Calculated properties

At the mTASK level, InCuPbS3 in No. 63 shows a calculated direct band gap of 1.293 eV. According to PET-MAD-S 1.6 (machine-learned potential), PbHgZnTe3 in No. 107 has a volume of 29 Å³/atom. At the r2SCAN level, IrIn2BiO8 in No. 65 shows a unit cell dimension a of 6.746 Å, a unit-cell parameter b of 6.927 Å, a c-axis lattice parameter of 6.558 Å, a theoretical density of 8.224 g/cc and an average nearest-neighbor distance of 2.016 Å. At the HSE06 level, Ni3Co3Ga2 in No. 47 ((001) biaxial strain, ε = +1.2%) (remark: doubtful: it relaxed to a cell whose proportions differ from the given one's by over 8%) shows a volume of 12 Å³/atom.